Calculated properties

Task: estimate the r²SCAN+rVV10 result for an individual CO2 molecule on an unsupported, one-atom-thick h-BN membrane perforated by removing one six-atom ring, with each of the 6 rim atoms bonded to one hydrogen atom (chemisorbed) (remark: bonds of the sheet break open; the molecule pulls one of the sheet's atoms from its place; one such state, which may not be the lowest).
Answer: longest C-O bond length in the molecule 1.353 Å, maximum displacement magnitude u_max among sheet atoms 2.83 Å and total m_spin 0.00 μB